formula & symmetry & case & method & remark & ΔE relative to P63/mmc [meV per atom] \\
\hline
rhombohedral barium titanate & - & - & rev-vdW-DF2 & doubtful: it includes the strain energy of another functional's geometry & -12.42 \\
indium monosulfide & C2/m & - & LDA (VWN) & doubtful: it includes the strain energy of another functional's geometry & -9.59 \\
w-boron nitride & - & - & non-SCC DFTB+LJ (tight binding) & doubtful: it includes the strain energy of another functional's geometry & 390.1 \\
InSe & F-43m & - & LDA & doubtful: it includes the strain energy of another functional's geometry & 279.0 \\
molybdenum phosphide & P4/nmm & - & PET-OMAD-S (machine-learned potential) & - & 98.08 \\
gallium(II) sulfide & R-3m & - & r2SCAN+D3(BJ) & - & 4.83 \\
germanium carbide & P-6m2 & - & r2SCAN & doubtful: it includes the strain energy of another functional's geometry & 815.5 \\
cubic Heusler Mn3Ge & - & - & revTPSS & doubtful: it includes the strain energy of another functional's geometry & -74.84 \\
cesium telluride & Fm-3m & - & PBEsol & - & -27.38 \\
copper(II) selenide & Fm-3m & - & PBE & doubtful: it includes the strain energy of another functional's geometry & 56.42 \\
sodium disulfide & Pm-3m & - & PET-OMat-S (machine-learned potential) & - & 388.1 \\
delta′-NbN & P63/mmc & started as NiAs type & r2SCAN & doubtful: it includes the strain energy of another functional's geometry & 165.7 \\